WC gives ordered Sn0.5Ge0.25Si0.25 (Pmm2) ((001) biaxial strain, ε = +0.5%) a density of states within about 0.2 eV of the Fermi energy of 0.058 states/eV per atom. rSCAN gives WPI (P-6m2) (at a pressure of 8 GPa) a calculated bandgap of 0.00 eV. MACE-MPA-0+D3(BJ) (machine-learned potential) predicts that Sn2Ge3SiN8 (C2) ((001) in-plane biaxial strain of +3.6%, no out-of-plane cell relaxation) has an elastic strain energy of 38.67 meV/atom and a mean in-plane stress σ∥ (positive = tensile) of 12.75 GPa. rSCAN gives SnGeSi2O8 (Imm2) (+0.5% [010] uniaxial strain) a conduction-band effective mass of 0.33 m0. DFT (PBE) gives Au9PtCr2Y6 (R-3) a formation energy of -0.69 eV/atom. DFT (PBEsol) predicts that MgLi2C2O6 (R-3) has a c44 of 5.12 GPa. DFT (PBE) predicts that SnSi2O6 (C2) ((001) biaxial strain, ε = -0.75%) has a calculated bandgap of 3.39 eV. DFT (PBE) gives Mo3WS6Se2 (Cm) (remark: doubtful: it includes the strain energy of another functional's geometry) a formation energy of -0.81 eV/atom.